Computed values

Formula, Symmetry, Theory, Result
CdAl2Se4, Fd-3m, r²SCAN shifted to the HSE06 gap, refractive index at long wavelengths 2.62; electronic permittivity 6.87; refractive index at 589 nm 2.82; onset of direct absorption at 1 per μm 2.47 eV; calculated onset above band gap 0.08 eV; onset of direct absorption at 10 per μm 3.53 eV
K₂MnHfSe₄, P2/m, r²SCAN+rVV10 shifted to the HSE06 gap, refractive index at long wavelengths 2.52; electronic permittivity 6.37; refractive index at 589 nm 2.95; birefringence at long wavelengths 0.295; birefringence at 589 nm 0.776; onset of direct absorption at 1 per μm 1.49 eV